Within LDA, a neutral Pd-on-Bi antisite in Pd6CuBi in P4/mmm (32-atom cell) is found to have a density of states within about 0.4 eV of the Fermi level of 1.003 states/eV per atom. The (111) surface of Ni6Zn2N in Fm-3m (8.3 Å film) was studied in PBEsol, where its work function equals 5.40 eV. BaSrHfSe4 in Pm was studied in BEEF-vdW (remark: doubtful: it includes the strain energy of another functional's geometry), where its energy of mixing from Ba2HfSe4 and Sr2HfSe4 in the P21/m structure equals 9.757 meV/atom. The (001) surface of LaPd4Ge2 in P42/mnm (9.8 Å film) was studied in MS-B86bl (remark: doubtful: it includes the strain energy of another functional's geometry), where its surface energy equals 1.40 J/m2. Within HSE06, Pt-site Hf (Hf$_{\mathrm{Pt}}$) in Pt$_{2}$B in P6$_{3}$/mmc, hexagonal (2.78% Hf-doped) is found to have a density of states within about 0.4 eV of the Fermi level of 0.362 states/eV per atom. A neutral Pd interstitial (Pd$_{\mathrm{i}}$) in PdAgF$_{4}$ in P2$_{1}$/c, monoclinic (supercell of 24 atoms) was studied in r2SCAN-L, where its density of states within about 0.4 eV of the Fermi level equals 0.411 states/eV per atom. Pd$_{2}$Au$_{2}$Bi(100) in P4/mbm, tetragonal (7.2 Å thick) was studied in r2SCAN (remark: doubtful: the cells may differ in a second way, such as a distortion that only some of them made, so their differences needn't come from the stated change), where its work function equals 4.11 eV. Sr$_{2}$CdBiSb in Cmc2$_{1}$, orthorhombic was studied in PBEsol, where its formation energy equals -0.79 eV/atom. A (10-11) film of IrRh2In4 (about 8 Å thick (on the ordered crystal's own axes)) was studied in LDA, where its work function equals 4.43 eV. Within r2SCAN, Mo$_{3}$Co$_{3}$Al$_{2}$(10$\bar{1}$0) in R32, rhombohedral (8.0 Å thick) is found to have a mean distance to the nearest neighbour of 2.398 Å, a distance between the film's outermost nuclei of 6.505 Å and a shortest distance between two atoms of 2.297 Å. Within r2SCAN+rVV10, WInO$_{4}$(010) in Cmmm, orthorhombic (10.5 Å thick) is found to have a density of states within about 0.2 eV of the Fermi level of 0.570 states/eV per atom. Within HSE06+D3(BJ), W$_{3}$Se$_{5}$Te in Cm, monoclinic is found to have a computed band gap of 1.48 eV. Within r2SCAN, the (110) surface of TiTa2NbC4 in P4/mmm (4.4 Å film) is found to have a work function of 3.34 eV. Within optB88-vdW, the (010) surface of Ba4Ag2N in P21/m (3.8 Å film) (remark: doubtful: it includes the strain energy of another functional's geometry) is found to have a surface energy of 0.42 J/m2. Ti-site Sn (Sn$_{\mathrm{Ti}}$) in TiPd$_{2}$ in I4/mmm, tetragonal (substitution level 1/9) was studied in r2SCAN, where its density of states within about 0.4 eV of the Fermi level equals 0.581 states/eV per atom. Vanadium-site Mo (Mo$_{\mathrm{V}}$) in Ca$_{2}$VIr$_{3}$ in P6$_{3}$/mmc, hexagonal (substitution level 1/6) was studied in MS-B86bl (remark: doubtful: it includes the strain energy of another functional's geometry), where its substitution energy equals 0.48 eV.